With PBEsol ΔSCF on r2SCAN+rVV10 geometries, we obtain for a surface Ti atom (bonded to 5 N, and to O of the adsorbate; level with the adsorbate-free surface's top heavy atom) beside the adsorbed product of the step CoCp(CO)2 → Co(C5H5)(CO)* + CO* on bare (100) face of TiN (adsorbed at a surface density of 0.86 × 10¹⁴ per cm²) (remark: its lab check passed, but had no case like this; its calibration, in a metal, may not carry over; the product may have lower forms) a Ti 2p3/2 BE (vs. E<sub>F</sub>, one-point calibration to experiment) of 455.01 eV.

With HSE06 ΔSCF on r2SCAN+rVV10 geometries, we obtain for a surface Ti atom (bonded to 6 O; 1.5 Å below the adsorbate-free surface's top heavy atom; one of 2 alike) beside intact adsorbed HfBr4 on hydroxylated anatase TiO<sub>2</sub>(001) slab with 4.7 terminally bound OH per nm² of surface (adsorbed at a surface density of 0.78 × 10¹⁴ per cm²) (remark: its lab check passed, but had no case like this; the real surface's full reconstruction is left out; its calibration, in a metal, may not carry over; less sure, as electrons probably drifted into a level that the hole pulls down; less sure for a transition metal in a compound) a binding energy E<sub>b</sub> of the titanium 2p3/2 level with respect to the vacuum level of the surface without adsorbates (calibrated to one measured line) of 463.44 eV.

With RPBE ΔSCF on r2SCAN+rVV10 geometries, we obtain for a surface Ti atom (bonded to 6 Si, and to C of the adsorbate; 0.1 Å below the adsorbate-free surface's top heavy atom; one of 2 alike) beside reacted CF (split into C (on Si and Ti) and F (on Ti)) on bare TiSi<sub>2</sub> (001) substrate (C54 phase) (adsorbed at a surface density of 0.64 × 10¹⁴ per cm²) (remark: its lab check passed, but had no case like this; the thin slab distorts; the surface is metastable, as it has a lower form; its calibration, in a metal, may not carry over; other products may be lower) a Ti 2p3/2 BE (vs. E<sub>F</sub>, one-point calibration to experiment) of 453.84 eV.